DFT results

Formula	Symmetry	System	Method	Remark	Result
ZrVSi	P4/nmm	in the NbVSi lattice	HSE	-	electronic density of states near the Fermi level (within about 0.2 eV) 0.342 states/eV per atom
Zn₂BiS	R-3m	-	AM05+SOC	-	electronic density of states near the Fermi level (within about 0.2 eV) 0.254 states/eV per atom
NbMo₂VSi₄	Pmm2	-	HSEsol+SOC	-	electronic density of states near the Fermi level (within about 0.2 eV) 0.400 states/eV per atom
ScIn₃	I4/mmm	in the YIn₃ lattice	r2SCAN+SOC	-	electronic density of states near the Fermi level (within about 0.2 eV) 0.565 states/eV per atom; ⟨vF⟩ 7.016 10⁵ m/s
Hf₃In	Pm-3n	at 6 GPa	HSEsol+SOC	-	electronic density of states near the Fermi level (within about 0.2 eV) 0.654 states/eV per atom
NiAu	P4/nmm	-	HISS	doubtful: the cell isn't fully relaxed	electronic density of states near the Fermi level (within about 0.2 eV) 0.305 states/eV per atom; near-EF spin polarization -31.86 %; maximum local spin moment 1.131 Bohr magnetons
La₂Ag₃NiAl₂	P3m1	-	r²SCAN	-	electronic density of states near the Fermi level (within about 0.2 eV) 0.700 states/eV per atom
Ti2Ag	I4/mmm	-	HSE12s	-	electronic density of states near the Fermi level (within about 0.2 eV) 0.399 states/eV per atom; ⟨vF⟩ 5.014 10⁵ m/s